With HSE, we obtain for the (F_O + V_Si) complex in low quartz (silica) (charge -2, spin 1/2, about C1 symmetry, nucleus: Si with 4 O at 1.61 to 1.62 Å, 4.23 Å from the atom with the most spin) (remark: HSE06, which gave the structure, may spread the hole too far; the isotropic part lacks core polarization) an isotropic hyperfine constant a(²⁹Si) of -3.78 MHz and an axial component b of the ²⁹Si hyperfine tensor (A∥ = a + 2b) of -0.52 MHz. Calculations on the reaction H* + H* → H2(g) (recombinative desorption) at the two atoms of one dimer (Ga-H and P-H) on otherwise clean mixed-dimer GaP(001)-(2×4) surface (2.36 nm² surface cell) with rev-vdW-DF2//r2SCAN+rVV10 (remark: not checked against measurements; the surface rearranged as it relaxed) yield an overall reaction energy, products separated of 0.40 eV, a ΔE(ads. products), pre-desorption reaction energy of 0.37 eV and an E_des (product) of 0.04 eV. With HSE, we obtain for an O vacancy holding one H (charge 0; as H on metal; the missing O was bonded to 1 Ga and 2 Zn; nearest metals Ga at 1.8 Å, Zn at 1.9 Å, Zn at 2.1 Å, Zn at 3.2 Å and Zn at 3.2 Å) in amorphous phase of In-Ga-Zn-O with 1:1:4 cation stoichiometry (remark: not checked against measurements; a learned potential made the glass) an energy of charge state q minus the mean energy of states q−1 and q+1 (q is never stable when positive) of 0.83 eV. Calculations on zb-Al0.83Sc0.17N:Lu with Lu on 12.5% of cation sites (fully relaxed, single Al34Sc8Lu6N48 SQS) with DFT-LDA (remark: not checked against measurements) yield an a-axis length of 4.504 Å.